Simulation summary

ordered In₀.₄Ga₀.₆As (R3m), (11-20) slab, 4.1 Å thick by GGA-PBEsol => ionization potential (IP) 5.2 eV
wurtzite ZnSe (P63mc), (10-10) surface, 7.0 Å film by GGA-PBE => ionization potential (IP) 5.7 eV [experiment: ZnSe (F-43m): ionisation energy 6.82 eV (vacuum-cleaved surface)]
α-quartz SiO₂ (P3₂21), (0001) slab, 9.1 Å thick by PBE0@PBE => ionization potential (IP) 10.1 eV [experiment: SiO2 (amorphous): ionisation energy 9.4 eV]
ordered AlSe₀.₅S₀.₅ (P3m1), two-dimensional structure, 1L nanosheet by HSE06@PBE (remark: doubtful) => ionization potential (IP) 6.6 eV
tetragonal zircon BiVO4 (I41/amd), (110) surface, 5.2 Å film by GGA-PBEsol => ionization potential (IP) 7.8 eV
SnGe2SeTe2 (Cm), (010) surface, 4.2 Å film by GGA-PBE => ionization potential (IP) 4.6 eV
ZnSnN₂ (P3m1), (11-20) slab, 6.8 Å thick by HSE06 hybrid DFT => ionization potential (IP) 5.8 eV
CdZn₂S₂Se (I-4m2), (100) slab, 4.0 Å thick by PBEsol+D3(BJ) => ionization potential (IP) 5.8 eV
CuV₂O₆ (P-1), (100) slab, 13.8 Å thick by GGA-PBEsol => ionization potential (IP) 6.7 eV
wurtzite CdTe, (10-10) slab, 16.1 Å thick by PW91 => ionization potential (IP) 5.4 eV [experiment: CdTe (F-43m): ionisation energy 5.9 eV (photoemission threshold)]
beta-Ge₃N₄, (0001) slab, 4.6 Å thick by PBE+D3 => ionization potential (IP) 6.1 eV
ordered Mg₀.₅Zn₀.₅O, (001) thin film, ~9 Å slab cut parallel to {100} of the cubic parent structure, with Ca occupying the outermost Zn sites by GGA-PBE => ionization potential (IP) 2.6 eV
ordered GaSe₀.₅S₀.₅ (P3m1), two-dimensional structure, 1L nanosheet by PBE+D3(BJ) (remark: doubtful) => ionization potential (IP) 6.2 eV
beta-GaS, two-dimensional structure, layer count 3 by revPBE+D3(BJ) => ionization potential (IP) 5.8 eV [experiment: GaS (P63/mmc): ionisation energy 6.5 eV]
tetragonal rutile SnO₂, (001) slab, 4.8 Å thick by GGA-PBEsol => ionization potential (IP) 6.2 eV [experiment: SnO2 (P42/mnm): ionisation energy 8.6 eV]
ordered Ga₀.₂Al₀.₈As (Imm2), (100) slab, 6.0 Å thick by GGA-PBEsol => ionization potential (IP) 5.3 eV
K₄ZnP₂ (R-3m), (11-20) slab, 13.9 Å thick by GGA-PBEsol => ionization potential (IP) 2.8 eV
MgO, (110) film, about 14 Å thick, with Zn for the outermost Mg by GGA-PBE => ionization potential (IP) 5.7 eV
β-Si₃N₄, (0001) slab, 4.4 Å thick by GGA-PBE => ionization potential (IP) 5.8 eV
γ-InSe, two-dimensional structure, layer count 2 by PBE+D3(BJ) => ionization potential (IP) 5.6 eV
rock-salt ZnO (Fm-3m), (110) slab, 10.7 Å thick by r2SCAN meta-GGA => ionization potential (IP) 5.2 eV [experiment: ZnO (P63mc): ionisation energy 8 eV (approximate)]
YInN₂ (R-3m), (11-20) slab, 6.9 Å thick by GGA-PBE => ionization potential (IP) 3.8 eV
InAlAsSb (R3m), (11-20) slab, 6.5 Å thick by GGA-PBEsol => ionization potential (IP) 5.0 eV
1T-HfSe₂, two-dimensional structure, 1L nanosheet by PBE0@PBE => ionization potential (IP) 6.3 eV